crystal; case; method; length of the Cl–Cu bond formed in the reaction, in the product geometry [angstrom]; length of the S–O bond formed in the reaction, in the product geometry [angstrom]
clean Cu2O(111) slab; ligand transfer O* + SO2Cl2 → O-SO2Cl* + Cl*, which hands Cl to a top Cu atom (originally bonded to 1 O), periodic surface cell, 1.24 nm² in area; r2SCAN+rVV10; 2.10; 1.45